Sc$_5$AlN$_6$ in P$\bar{3}$m1, cadmium on the scandium site (Cd$_\text{Sc}$) (site 3 of 3), substitution level 1/20 by DFT-HSE06 (remark: doubtful: it includes the strain energy of another functional's geometry) → ΔE$_{sub}$ 7.42 eV
Mg2InAl3O8 in C2/m by SCAN → computed largest gap near E$_F$ 4.295 eV, computed HOMO-LUMO gap 4.295 eV
Ag$_4$Sc$_4$CdIn$_3$Al$_4$ in Immm by PET-MAD-S 1.6 (machine-learned potential) → atomic volume 19.3 Å3/atom
Mn$_2$NiPd$_9$Ga$_2$ in Cm, distant dopant pair by DFT-r2SCAN → closest separation of the Ni atom pair 4.797 angstrom
HgIn$_4$As$_4$Se(11$\bar{2}$0) surface in R3m, film 8.6 angstroms in thickness by DFT-HSE06 → computed electronic band gap 1.51 eV
InAgGeS4 in I-4, Pb replacing In, on 1 of 5 sublattice sites by DFT-r2SCAN → total magnetic moment per cell 1 μB, max. atomic spin moment m$_s$ 0.140 μB
BaSrPt$_2$Te$_2$ in Imm2 by DFT-PBEsol → enthalpy of formation -1.10 eV/atom
infinite-layer SrCuO$_2$ in P4/mmm, sodium on the strontium site (Na$_\text{Sr}$), substitution level 1/8 by DFT-HSE06 (remark: doubtful) → ΔE$_{sub}$ 3.84 eV